[r²SCAN+rVV10] LiPt2 (P-3m1, No. 164): decomposition energy (negative if stable) = 140 meV per atom, D(E_F) = 0.45 per eV per atom
[DFT (r2SCAN)] Na7Be8MnSiO4(AsO4)7 (C2): decomposition energy (negative if stable) = 16 meV per atom
[DFT (r2SCAN)] K7Na8MoC16 (Pm): decomposition energy (negative if stable) = 264 meV per atom
[DFT (r2SCAN)] K3Ca12Bi4Se3Br9 (Pm-3n, No. 223): decomposition energy (negative if stable) = 62 meV per atom
[DFT (r2SCAN)] TaPt5Si (P4/mmm, No. 123) (remark: with spin-orbit coupling): decomposition energy (negative if stable) = 33 meV per atom
[DFT (r2SCAN)] beta-gallium sesquioxide (C2/m, No. 12): decomposition energy (negative if stable) = -343 meV per atom
[hybrid DFT (HSE06)] TbBiCu2O2S2 (P4mm) (remark: with spin-orbit coupling): decomposition energy (negative if stable) = 49 meV per atom
[r²SCAN+rVV10] Sr2MgCl6 (P-3, No. 147): decomposition energy (negative if stable) = 40 meV per atom
[DFT (r2SCAN)] Ba12TiO8(O2)6 (I4/mmm, No. 139): decomposition energy (negative if stable) = 20 meV per atom
[DFT (r2SCAN)] MnPt4 (Cmmm): decomposition energy (negative if stable) = -3 meV per atom, D(E_F) = 0.72 per eV per atom
[LAK] Mg12Be12Al3Si22P47 (P1, No. 1): decomposition energy (negative if stable) = 98 meV per atom
[DFT (r2SCAN)] LaTaNi2Si2 (P-6m2, No. 187): decomposition energy (negative if stable) = 16 meV per atom, D(E_F) = 0.38 per eV per atom
[r²SCAN+rVV10] ThRh2As (Pnma, No. 62): decomposition energy (negative if stable) = 49 meV per atom, D(E_F) = 0.54 per eV per atom
[hybrid DFT (HSE06)] CdGa7Al7PbAs16 (C2): decomposition energy (negative if stable) = 27 meV per atom
[DFT (r2SCAN)] LuIr3Sn2 (P6mm) (remark: with spin-orbit coupling): decomposition energy (negative if stable) = 147 meV per atom
[DFT (r2SCAN)] Na26ScNb7O32 (P1): decomposition energy (negative if stable) = 30 meV per atom, crystal binding energy relative to isolated atoms = 4.90 eV atom⁻¹
[DFT (r2SCAN)] FeCoB8 (P2/m, No. 10): decomposition energy (negative if stable) = 50 meV per atom
[DFT (r2SCAN)] Fe2Zn (C2/m): decomposition energy (negative if stable) = 17 meV per atom, D(E_F) = 0.49 per eV per atom
[r²SCAN+rVV10] Co2TaTe2 (Pnma): decomposition energy (negative if stable) = 58 meV per atom, D(E_F) = 0.42 per eV per atom
[DFT (r2SCAN)] SrLa3Al4O12 (P4/mmm, No. 123): decomposition energy (negative if stable) = 22 meV per atom, D(E_F) = 0.42 per eV per atom
[DFT (r2SCAN)] Na2BiSbO6 (P21/c, No. 14): decomposition energy (negative if stable) = 46 meV per atom
[r²SCAN+rVV10] BiHfS3Cl (Pnma, No. 62) (remark: with spin-orbit coupling): decomposition energy (negative if stable) = 67 meV per atom
[r²SCAN+rVV10] W3TeSe5 (Cm, No. 8): decomposition energy (negative if stable) = 18 meV per atom
[DFT (r2SCAN)] LiCu5Mg3Zn4Al4Se16 (P1): decomposition energy (negative if stable) = 36 meV per atom
[DFT (r2SCAN)] Ti9N7 (C2/m): decomposition energy (negative if stable) = 6 meV per atom, crystal binding energy relative to isolated atoms = 6.52 eV atom⁻¹, D(E_F) = 0.47 per eV per atom
[DFT (r2SCAN)] Y12Hf11WN24 (P-3m1) (remark: with spin-orbit coupling): decomposition energy (negative if stable) = 41 meV per atom
[rev-vdW-DF2] bismuth thioiodide (P-3m1, No. 164) (remark: with spin-orbit coupling): decomposition energy (negative if stable) = 36 meV per atom
[r²SCAN+rVV10] In7SiCAs7S32 (P1, No. 1): decomposition energy (negative if stable) = 122 meV per atom
[DFT (r2SCAN)] CaBi7V8O32 (P1): decomposition energy (negative if stable) = 27 meV per atom
[DFT (r2SCAN)] Pb2Sc4HfO12 (P1, No. 1): decomposition energy (negative if stable) = 25 meV per atom
[DFT (r2SCAN)] LiBaAlAs2 (Fddd): decomposition energy (negative if stable) = -62 meV per atom
[r²SCAN+rVV10] Ca4Sc7HfZr4AsS23 (P1, No. 1): decomposition energy (negative if stable) = 20 meV per atom